{"compound": "Sr3RuO6", "space_group": "No. 14", "method": "r2SCAN", "4d-projected electron count per Ru site in the occupied bands": 5.4, "band center ε_4d − E_F of occupied Ru states [eV]": -4.77, "2p-projected electron count per O site in the occupied bands": 5.1, "band center ε_2p − E_F of occupied O states [eV]": -2.37}
{"compound": "Mg4Au2Ga3", "space_group": "P-1", "method": "r2SCAN", "5d-projected electron count per Au site in the occupied bands": 9.7, "band center ε_5d − E_F of occupied Au states [eV]": -5.56, "4s-projected electron count per Ga site in the occupied bands": 1.6, "band center ε_4s − E_F of occupied Ga states [eV]": -6.32, "4p-projected electron count per Ga site in the occupied bands": 2.9, "band center ε_4p − E_F of occupied Ga states [eV]": -3.08}
{"compound": "FeIr3Al4", "space_group": "No. 139", "method": "r2SCAN", "3d-projected electron count per Fe site in the occupied bands": 7.2, "band center ε_3d − E_F of occupied Fe states [eV]": -1.19, "5d-projected electron count per Ir site in the occupied bands": 8.2, "band center ε_5d − E_F of occupied Ir states [eV]": -3.53, "3p-projected electron count per Al site in the occupied bands": 2.2, "band center ε_3p − E_F of occupied Al states [eV]": -4.73}
{"compound": "ZrIr2In7", "space_group": "No. 139", "method": "r2SCAN", "5p-projected electron count per In site in the occupied bands": 2.0, "band center ε_5p − E_F of occupied In states [eV]": -3.57}